c-[C(CHCH₂)CCHCHCH] adsorbed on NiAl(100) with Al termination was studied in optB88-vdW//rev-vdW-DF2 (remark: the same calculation in rev-vdW-DF2 missed its lab check), where its E_form using CH₄ gas and H₂ gas as references equals 5.75 eV.

NH2 adsorbed on Ru(0001) precovered with 1.9 (MeCp) per nm² (1.59 nm² cell) was studied in r2SCAN+rVV10//rev-vdW-DF2 (remark: the same calculation in rev-vdW-DF2 missed its lab check on clean surfaces; the clean surface's cell may differ in width), where its adsorption energy difference from the bare surface (positive if weaker) equals 0.20 eV.

interstitial H in amorphous Ga-Sn oxide (Ga:Sn = 1:1) (Fermi level at the conduction band minimum, against ½H2) was studied in HSE06 (remark: a learned potential made the glass; not checked against measurements), where its standard deviation of the formation energy over sites, charge state +1 equals 0.18 eV and its site-to-site spread (1σ) in the formation energy of the -1 state with only the hydride counted for the -1 state equals 0.35 eV.

Within harmonic transition-state theory on rev-vdW-DF2, AlCl₂I* → AlCl₂* + I* on Al/Cu-terminated η2-CuAl(001) (axes b < c < a) (remark: this method missed its lab check on barriers) is found to have a log10(k_f/s⁻¹) at 200 °C of 9.4, a log10(k_f/s⁻¹) at 300 °C of 10.1, a log10(k_f/s⁻¹) at 400 °C of 10.5, a lg(k_rev/s⁻¹) at 300 °C, site-normalised, unit coverages of 9.7 and a log10 of the reactive sticking coefficient at 300 °C of 0.0.